First-principles data

transition-state theory on HSE06-D3(BJ)//r2SCAN+rVV10 run on amorphous HfO2 with 6.7 OH per nm², reaction [C3H4F3S]* + HfCl4 → Cl* + [C3H4F3S]HfCl3 at a full inhibitor layer of CF3C2H4SH (bound by CF3C2H4SH + OH* → C3H4SF3* + H2O; 3.3 per nm²), 1.19 nm² cell, gas at 10 Pa (remark: not checked against measurements; from a constrained structure, not a true saddle; one patch of a glass that a learned potential made; the constraint may raise the top; the products lie above the transition state; with estimated vibrations) finished: log10 of the rate constant of the reaction from the adsorbed state in s⁻¹ (250 °C) = 5.4